Computed values

| crystal | system | theory | remark | greatest depth of the He (below the host's highest atom, negative above it) [Å] | closest approach of the projectile to any W atom [Å] | greatest recoil energy of any of the slab's W atoms [eV] |
|---|---|---|---|---|---|---|
| bare W(100) surface | one impact of a neutral 8 eV He atom, incident along the normal, on a line that passes 1.08 Å from W at the top and 1.44 Å from W 1.5 Å below the top, slab at 0 K | r2SCAN molecular dynamics | one trajectory, not a mean | -0.28 | 1.40 | 0.18 |